Calculations on the (10-10) CoTe3 surface (P-31m) (spin polarization neglected) with r²SCAN+rVV10 yield a work function of 5.0 eV. With a learned potential, on a structure that the potential relaxed and DFT didn't, we obtain for CdNa8O10Sb2 (P-1) a volume by a learned potential, on a structure that it relaxed and DFT didn't of 12.04 Å³ per atom, a formation energy by a learned potential, on a structure that it relaxed and DFT didn't of -1.775 eV per atom and an energy above rivals by a learned potential, on a structure that it relaxed and DFT didn't of 19 meV per atom. Calculations on Co59Mn20 (I-4) with r2SCAN meta-GGA yield a shear modulus of 97 GPa and a Young's modulus of 247 GPa. With r2SCAN meta-GGA, we obtain for KO3W (Pm-3m) a shear modulus of 137 GPa and a Young's modulus of 343 GPa. With r2SCAN meta-GGA, we obtain for C2TaV (R-3m) a formation energy of -0.6 eV per atom. With r²SCAN+rVV10, we obtain for BeP2O6 (C2/m) a bulk modulus of 32 GPa. With HSE06+D3, we obtain for GeHgS4Zn (I-4) a formation energy of -0.5 eV per atom. With r²SCAN+rVV10, we obtain for InAlN2 (Cm) a volume of 13 Å³ per atom. With r2SCAN meta-GGA, we obtain for O4SiZn2 phase III an elongation of the equilibrium shape of 1.1, a flatness of the equilibrium shape of 1.02, a share of the equilibrium shape on its main form of face of 47 %, a mean surface energy of the equilibrium shape of 0.86 J/m², a formation energy of a 5 nm particle of -2.155 eV per atom and a sphericity of the equilibrium shape of 0.85. With DFT (PBEsol), we obtain for AsCsGe2Rh4 (P4/nmm) a calculated band gap of 0.0 eV. With r2SCAN meta-GGA, we obtain for Hf2N8Nb3Zr3 (Im-3m) a density of 9.27 g/cm³, an energy above competing phases of 111 meV/atom, a cohesive energy of 7.08 eV/atom and a states at Fermi level of 0.33 per eV per atom. Calculations on KGe2SiP3 (Pmc21) with r2SCAN meta-GGA yield a magnetic moment of 0.0 μB per atom. With HSE06, as a correction to r²SCAN, we obtain for the (10-14) InNaS2 surface (R-3m) (against: water) an ionisation energy by HSE06 of 6.03 eV and an electron affinity by HSE06 of 3.23 eV. Calculations on Bi4Cs2O11 (C2/m) with r2SCAN meta-GGA yield a shear modulus of 26 GPa and a Young's modulus of 68 GPa. With r2SCAN meta-GGA, we obtain for the (102) surface of Cu2S (P43212) an ionization energy of 4.6 eV. With HSE06 (on a learned potential's structures, which DFT didn't relax again where its forces were small, with any size correction from that potential's own relaxations, and in HSE06's lattice), we obtain for GeO2 (C2/c) (ion: H, by: interstitial, directions: 3) a migration barrier for interstitial H in all three directions, by HSE06 of 0.43 eV. Calculations on the (10-13) O3RaTi surface (P63/mmc) with r²SCAN+rVV10 (remark: may be polar) yield a surface energy of 1.4 J/m². Calculations on HgNb2S4 (R-3m) with r²SCAN+rVV10 (remark: the magnetic order is undecided) yield a largest atomic moment of 0.32 μB, a magnetisation of 0.00 T, a size of the spin polarisation at Fermi level of 0.00 % and a lead of parallel spins over the best other order of -0.4 meV per magnetic atom. With r2SCAN meta-GGA, we obtain for Nb2AuC (P-3m1) a formation energy of -0.4 eV per atom. With DFT-LDA, we obtain for CsSSe (P-1) a magnetic moment of 0.0 μB per atom. With r2SCAN meta-GGA, we obtain for O21Pb6Rb6Si2Ti4 (P-31m) a magnetic moment of 0.0 μB per atom. With r²SCAN+rVV10, we obtain for Sb8Se9S3 (P-1) a formation energy of -0.3 eV per atom. Calculations on Al3In4Mg3N12SbSn (P1) with r2SCAN meta-GGA yield a bulk modulus of 151 GPa. Calculations on the (1 0 0) Pt7Te surface (Fm-3m) (alt. termination) with r²SCAN+rVV10 yield a surface energy of 1.4 J/m².